DFT results

* Mn(SO4)2 (space group C2/m), (110) surface, ending in O over O and S, from the bulk band edges: HSE06 valence band maximum below the vacuum level 10.06 eV